Computed values

1. O5Si2Sr (space group Cmce, No. 64), valence-band holes: HSE06 with spin–orbit coupling S (900 K, doping 1e+18 cm⁻³) 767 uV/K, S (900 K, doping 1e+19 cm⁻³) 569 uV/K, S (900 K, doping 1e+20 cm⁻³) 371 uV/K, S (900 K, doping 1e+21 cm⁻³) 181 uV/K
2. Cu2GeTe4Zn (space group I-4, No. 82), electrons in the conduction band: r2SCAN with spin–orbit coupling (remark: The undoped crystal's own electrons and holes change the coefficient by 10 μV/K or more up to 10¹⁹ per cm³ at 300 K, up to 10²⁰ at 600 K and up to 10²⁰ at 900 K, and the second set's often at heavier doping and lower temperature too. Those values hang on the overlap, and on giving electrons and holes the same relaxation time. r2SCAN can close a real gap. HSE06 gives these bands a gap of 0.37 eV) S (900 K, doping 1e+18 cm⁻³) -6 uV/K, S (900 K, doping 1e+19 cm⁻³) -14 uV/K, S (900 K, doping 1e+20 cm⁻³) -75 uV/K, S (900 K, doping 1e+21 cm⁻³) -82 uV/K
3. Ba5F2N4Zr (space group Amm2, No. 38), valence-band holes: HSE06 with spin–orbit coupling S (900 K, doping 1e+18 cm⁻³) 715 uV/K, S (900 K, doping 1e+19 cm⁻³) 517 uV/K, S (900 K, doping 1e+20 cm⁻³) 321 uV/K, S (900 K, doping 1e+21 cm⁻³) 147 uV/K
4. BeGe2N4Zn (space group I-4, No. 82), electrons in the conduction band: r2SCAN with spin–orbit coupling S (900 K, doping 1e+18 cm⁻³) -468 uV/K, S (900 K, doping 1e+19 cm⁻³) -274 uV/K, S (900 K, doping 1e+20 cm⁻³) -109 uV/K
5. NaPb2IO6 (space group P21/c), holes: r2SCAN with spin–orbit coupling S (900 K, doping 1e+18 cm⁻³) 806 uV/K, S (900 K, doping 1e+19 cm⁻³) 608 uV/K, S (900 K, doping 1e+20 cm⁻³) 410 uV/K, S (900 K, doping 1e+21 cm⁻³) 212 uV/K
6. Mg2NiH4 (space group C2/c), holes: HSE06 with spin–orbit coupling S (900 K, doping 1e+18 cm⁻³) 800 uV/K, S (900 K, doping 1e+19 cm⁻³) 602 uV/K, S (900 K, doping 1e+20 cm⁻³) 404 uV/K, S (900 K, doping 1e+21 cm⁻³) 210 uV/K
7. Ca3ZnON2 (space group P4/mmm), electrons: HSE06 with spin–orbit coupling S (900 K, doping 1e+18 cm⁻³) -717 uV/K, S (900 K, doping 1e+19 cm⁻³) -520 uV/K, S (900 K, doping 1e+20 cm⁻³) -323 uV/K, S (900 K, doping 1e+21 cm⁻³) -133 uV/K
8. Ga3Ge2O14Pb3Sb (space group P321, No. 150), valence-band holes: r2SCAN with spin–orbit coupling S (900 K, doping 1e+18 cm⁻³) 743 uV/K, S (900 K, doping 1e+19 cm⁻³) 545 uV/K, S (900 K, doping 1e+20 cm⁻³) 347 uV/K, S (900 K, doping 1e+21 cm⁻³) 153 uV/K